| formula | case | method | remark | ¹⁷O quadrupolar coupling constant C_Q [MHz] | EFG asymmetry parameter η |
|---|---|---|---|---|---|
| amorphous oxide of Ga and Zn in the atomic ratio 5:1 | O atom (bonded to 2 Ga and 1 Zn; 3.38 Å from the defect) at an O vacancy with one H 2.1 Å away (charge -1; as H on metal; the missing O was bonded to 3 Ga; the metals nearest to the vacant site are Ga at 1.5 Å, Ga at 1.7 Å, Ga at 2.5 Å, Ga at 3.5 Å and Zn at 3.5 Å) | DFT (r2SCAN) | such values missed their lab check; a learned potential made the glass; metals trap two of the electrons | 5.45 | 0.36 |
| amorphous oxide of In and Ga in the atomic ratio 2:1 | O atom (bonded to 3 In; 3.23 Å from the defect) at an O vacancy with one H 2.6 Å away (charge -1; as H on metal; the missing O was bonded to 3 In and 1 Ga; the metals nearest to the vacant site are In at 1.7 Å, Ga at 2.2 Å, In at 2.2 Å, Ga at 2.5 Å and Ga at 3.5 Å) | DFT (r2SCAN) | such values missed their lab check; a learned potential made the glass; metals trap two of the electrons, and in HSE06 such forms are almost never as stable as charge +1 | 5.00 | 0.38 |